Simulation summary

We ran DFT-HSE06 on CoFe(PO$_{4}$)F in Cc, #9 and found that its calculated E$_{gap}$ is 3.6 eV.
When GdDyCu$_{2}$O$_{2}$S$_{2}$ in P4mm, #99 is calculated with DFT-r2SCAN, the density of states effective mass for electrons is 0.37 m_0, the CB effective density of states at 300 K is 5.7e+18 cm^-3, the energy offset of the next same-spin conduction band is 0.46 eV, the m$_{h}$* is 1.2 m_0, the m$_{h}$* (DOS) is 2.7 m_0 and the effective density of states for holes at T = 300 K is 1.1e+20 cm^-3.